Crystal, Symmetry, Functional, Lattice constant a [Å], Lattice constant b [Å], Lattice constant c [Å], Density [g/cm³], Mean distance to the nearest neighbour [Å], Β of the conventional cell [°]
WTiV2O8, C2/m, DFT-PBE, 9.371, 5.864, 4.678, 5.964, 1.957, 90.87